Computed values

adsorbed H atom on C₆H₆-precovered Mo(110), C₆H₆ precoverage 2.3 × 10¹⁴ cm⁻², supercell area of 1.75 nm² by r²SCAN+rVV10//rev-vdW-DF2 (remark: the same calculation in rev-vdW-DF2 missed its lab check on clean surfaces; the clean surface's cell may differ in width) → adsorption energy penalty vs. the clean surface (positive = weaker binding) 0.04 eV